Calculated properties

- Mg₄SnZnO₆ [C2/m, no. 12]: optB86b-vdW (remark: doubtful: it includes the strain energy of another functional's geometry) E_form -2.30 eV/atom
- Zn₃InGaSe₆ [R3m, no. 160]: GAM (remark: doubtful: the cells may differ in a second way, such as a distortion that only some of them made, so their differences needn't come from the stated change) E_form -0.43 eV/atom
- Cs₂TlInBr₄ [P2/m, no. 10]: DFT-PBEsol E_form -1.33 eV/atom
- AgNaSn₂Cl₆ [R3, no. 146]: SG4 (remark: doubtful: it includes the strain energy of another functional's geometry) E_form -0.99 eV/atom